Compound  Case  Method  Remark  Intrinsic domain-wall motion barrier (no defect) for the same wall area [eV]
aluminum substituted on the hafnium site at the 180° domain wall on (010) in ferroelectric Pca2_1 Hf0.5Zr0.5O2  with the tetragonal pattern reversed and the polar layers in register, which is locally Pbca, cations ordered in planes that alternate along c, at +1% biaxial strain across the polar axis, charge -1, defect at (0, 0, 0) of the non-polar parent's cell, one defect per 53 Å² of wall, wall moving with oxygen crossing the cation plane  PBEsol on r²SCAN+rVV10 geometries  not checked against measurements  0.762
Y in place of Hf paired with a vacancy of O at the 180° domain wall on (010) in polar orthorhombic (Pca21) HfO2  with the tetragonal pattern reversed and the polar layers in register, which is locally Pbca, charge +1, defect at (0, 0, 0) and (0.25, -0.25, 0.25) of the non-polar parent's cell, 3-fold O site, one defect per 53 Å² of wall, wall moving with oxygen crossing the cation plane  r²SCAN on r²SCAN+rVV10 geometries  not checked against measurements  0.856